Calculated properties

## BaPtAuSb2 (P21/m), 121Sb Mössbauer spectroscopy
r2SCAN+rVV10 results
mean isomer shift against InSb: -0.54 mm/s